Computed values

crystal, space group, case, method, dissolution energy of gallium [eV], dissolution energy of gallium at saturation [eV], misfit volume of Ga [Å³]
nickel monosilicide, Pmmn, dilute Ga impurity, r²SCAN, -0.09, 0.24, 2.2